| Compound | Space group | Method | Average distance from the Sn site to its 5 nearest neighbors [Å] |
|---|---|---|---|
| sodium metastannate | C2/c | r2SCAN | 2.045 |
| SnTiO3 | P21/m | r2SCAN | 2.453 |